Calculated properties

Task: estimate the r2SCAN+rVV10 result for thallium lanthanum hafnium sulfide (TlLaHf2S6) in Pmc21.
Answer: volume 23 Å³ per atom

Task: estimate the r2SCAN result for cesium nickel oxide (Cs9Ni8O17) in P1 (remark: the magnetic order is undecided).
Answer: largest atomic moment 0.70 μB, magnetisation 0.11 T, size of the spin polarisation at Fermi level 100 % and lead of parallel spins over the best other order 0.0 meV per magnetic atom

Task: estimate the r2SCAN result for Na2MnSnP in P4/nmm.
Answer: volume 22 Å³ per atom

Task: estimate the r2SCAN result for potassium barium niobium oxide (KBa2Nb3O10) in Amm2.
Answer: calculated band gap 2.0 eV

Q: What does r2SCAN give for rubidium manganese platinum fluoride (Rb2MnPtF6) in I4/mmm?
A: The magnetic moment is 0.0 μB per atom.

Q: What does r2SCAN+U+rVV10 give for alpha-Cl4Mo?
A: The volume is 25 Å³ per atom.

Q: What does r2SCAN give for Cd3O12Sc2Si3 in Ia-3d?
A: The magnetic moment is 0.0 μB per atom.

Task: estimate the PBE result for LiY2F7 in P4/mbm.
Answer: volume 17 Å³ per atom

Q: What does r2SCAN give for InO4V-III?
A: The shear modulus is 45 GPa and the Young's modulus is 116 GPa.

Q: What does HSE06 give for magnesium thorium bromide (Mg2ThBr6) in P3m1?
A: The calculated band gap is 0.7 eV.

Q: What does PBE give for Fe2Li4O9 in P1?
A: The calculated least direct gap is 0.64 eV.

Task: estimate the r2SCAN+rVV10 result for Br2CuO2Pb2 in P21/m.
Answer: formation energy -1.0 eV per atom